Computed values

With r2SCAN, we obtain for rhombohedral ZrTa3Fe8 in No. 160 a magnetization of 1.13 T and a DOS spin polarization at EF of 34 %.

With r2SCAN, we obtain for tetragonal Cu3CoCr8Se16 in No. 115 a magnetization of 0.40 T and a DOS spin polarization at EF of 53 %.

Calculations on trigonal CsKReF6 in No. 163 with r2SCAN yield a magnetization of 0.17 T.

Calculations on orthorhombic UHfS4 in No. 74 with r2SCAN+rVV10 yield a magnetization of 0.15 T and a DOS spin polarization at EF of 100 %.

Calculations on monoclinic Ba4GdCo3O12 in No. 8 with r2SCAN+U yield a magnetization of 0.30 T.

With r2SCAN, we obtain for monoclinic Ca3Ag(CO3)4 in No. 5 a magnetization of 0.046 T and a DOS spin polarization at EF of -100 %.

With r2SCAN, we obtain for tetragonal YMnNiSi2 in No. 119 a magnetization of 0.58 T and a DOS spin polarization at EF of -14 %.

Calculations on La2NpO6 in C2/m with r2SCAN yield a magnetization of 0.090 T.

With r2SCAN+U, we obtain for tetragonal ZnCrAsO6 in No. 102 a magnetization of 0.14 T.

Calculations on monoclinic K3VCl6 in No. 14 with r2SCAN+U+rVV10 yield a magnetization of 0.085 T.

Calculations on monoclinic Fe2GaCl8 in No. 8 with r2SCAN+U+rVV10 yield a magnetization of 0.38 T.

With r2SCAN, we obtain for rhombohedral BaAuAl2 in No. 166 a magnetization of 0.092 T and a DOS spin polarization at EF of -8 %.